| crystal | theory | remark | adsorption Gibbs free energy ΔG_ads(T, p) at T = 200 °C and p = 10 Pa, harmonic approximation [eV] | adsorption Gibbs free energy ΔG_ads(T, p) at T = 300 °C and p = 10 Pa, harmonic approximation [eV] | adsorption Gibbs free energy ΔG_ads(T, p) at T = 400 °C and p = 10 Pa, harmonic approximation [eV] |
|---|---|---|---|---|---|
| SiF2 adsorbed on W(110) | r²SCAN+rVV10//rev-vdW-DF2 | the same calculation in rev-vdW-DF2 missed its lab check on binding energies | -1.77 | -1.51 | -1.26 |
| MoOBr2* on Si-terminated Mo3Si(110) | RPBE//rev-vdW-DF2 | the same calculation in rev-vdW-DF2 missed its lab check on binding energies | -0.86 | -0.55 | -0.25 |